Calculated properties

Task: estimate the r2SCAN+rVV10 result for the reaction In(CH3)3(g) → In(CH3)2* + CH3* (dissociative adsorption) at two bonded surface atoms (bare Ge and bare Ge) on otherwise H-covered Ge(110) (1.36 nm² cell).
Answer: R(In-Ge) in the transition-state geometry, new bond 2.83 Å, R(C-Ge) in the transition-state geometry, new bond 2.59 Å, TS bond length of the In–C bond that is cleaved 2.35 Å and lower bound on the size of the imaginary frequency along the reaction coordinate at the TS 180 cm⁻¹